First-principles data

Ta2MoMn (P4/mmm), substitutional Nb on the Ta site (NbTa), 1 in 16; hybrid DFT (HSE06); density of states within about 0.4 eV of the Fermi level 0.542 states/eV per atom
La2PdCu3Ge4 (P-4m2), neutral Ge-on-Cu antisite (GeCu) (5-fold site), 30-atom cell, from the pure elements; hybrid DFT (HSE06) (remark: doubtful: it includes the strain energy of another functional's geometry); formation energy 0.49 eV
α-AlF3 (R-3c), Cl substituting for F, 1 in 24; SevenNet-l3i5 (machine-learned potential); substitution energy 3.87 eV
SnGeTe2 (Fdd2), (100) face, 10.8 Å film; HISS+SOC; electron affinity 4.40 eV
BaNi2Ga2 (Cmcm), neutral missing Ba atom (VBa), 30-atom cell; DFT (r2SCAN); density of states within about 0.4 eV of the Fermi level 0.593 states/eV per atom
InGa3AlP5 (P1), neutral missing In atom (VIn), 40-atom cell, from the pure elements; hybrid DFT (HSE06) (remark: doubtful: it includes the strain energy of another functional's geometry); formation energy 4.76 eV
Hf4PtPd (P4/mmm); SCAN; density of states within about 0.4 eV of the Fermi level 0.547 states/eV per atom
MgCN2 (Pnma); hybrid DFT (HSE06); volume 10.6 Å³ per atom
Hf4Sn4Ge8SO31 (Cm); HSE12+SOC; computed widest gap near the Fermi level 3.018 eV; computed gap between filled and empty levels 3.018 eV
Pt5Ag3 (Cmmm); DFT (r2SCAN); density of states within about 0.4 eV of the Fermi level 0.760 states/eV per atom
NbRh5, (100) slab, about 8 Å thick, with Mo for the outermost Nb; rMS-RPBEl; density of states within about 0.2 eV of the Fermi level 1.267 states/eV per atom
InSbSe3 (Cmc21), two-dimensional structure, 1 layer; r²SCAN+D3(BJ); electron effective mass 0.26 electron masses
TaWMo5 (I4mm), neutral Mo-on-Ta antisite (MoTa), 35-atom cell, from the pure elements; hybrid DFT (HSE06) (remark: doubtful: it includes the strain energy of another functional's geometry); formation energy 0.79 eV
KHBr2 (I4/mcm), (100) surface, 10.9 Å film; DFT (PBEsol); surface energy 0.12 J/m²
Y3AsTe2 (P-3m1); DFT (PBEsol); density of states within about 0.4 eV of the Fermi level 0.472 states/eV per atom
Ir2CoZn (P4mm), (110) face, 3.8 Å film; PBEsol+DMFT; largest lasting moment of a d shell in the paramagnet 1.119 μB; largest instantaneous moment of a d shell 1.660 μB; mass enhancement of the quasiparticles 2.032
ReOF2 (C2/m), two-dimensional structure, 1 layer; SevenNet-l3i5 (machine-learned potential) (remark: doubtful: it includes the strain energy of another functional's geometry); formation energy -1.78 eV per atom
CaTl2O4 (Cmcm), substitutional Mg on the Ca site (MgCa), 1 in 6; MACE-MPA-0 (machine-learned potential); substitution energy 1.70 eV
ZrRhAs (Pnma), (010) face, 7.8 Å film; DFT (r2SCAN); work function 4.22 eV
MoPt2Ge3 (Pmc21), neutral missing Ge atom (VGe) (next to 2 Ge, 2 Mo and 4 Pt), 24-atom cell, from the pure elements; hybrid DFT (HSE06) (remark: doubtful: it includes the strain energy of another functional's geometry); formation energy 3.00 eV
Au6Ag5Sn (C2/m), (010) face, 13.1 Å film; HSE12s; computed band gap 0.00 eV
La2FeZnC (P4/mmm), substitutional Ni on the Zn site (NiZn), 1 in 6; AM05 (remark: doubtful: it includes the strain energy of another functional's geometry); substitution energy 1.26 eV
Cs2Cd2AsBi (P4mm), substitutional Al on the Cd site (AlCd), 1 in 8; DFT (r2SCAN); substitution energy 0.34 eV
D019 Fe3Ga (P63/mmc), substitutional Cu on the Fe site (CuFe), 1 in 18; hybrid DFT (HSE06) (remark: doubtful: it includes the strain energy of another functional's geometry); substitution energy -0.13 eV